crystal; system; theory; remark; result
amorphous Ga-Zn-O with Ga:Zn = 1:5; "O atom (bonded to 1 Ga and 3 Zn; 3.71 Å from the defect) at an O vacancy with one H 2.3 Å away (charge -1; as H on metal; the missing O was bonded to 1 Ga and 3 Zn; the metals nearest to the vacant site are Zn at 1.3 Å, Ga at 1.5 Å, Zn at 2.0 Å, Zn at 2.4 Å and Zn at 3.5 Å)"; LAK on r²SCAN geometries; "such values missed their lab check; a learned potential made the glass; metals trap two of the electrons, and in HSE06 such forms are almost never as stable as charge +1; the sign means little, as η is near 1"; quadrupole coupling C_Q of ¹⁷O -1.99 MHz
polar orthorhombic (Pca21) Hf0.5Zr0.5O2 with Er on 6.25% of the cation sites and compensating vacancies on 1.56% of the O sites; clamped to the polar phase's (111) plane at 0% biaxial strain, in its own lowest orientation, one quasi-random Hf15Zr15Er2O63 cell; GGA-PBEsol; not checked against measurements; energy relative to the polar Pca21 film 0.0 meV per formula unit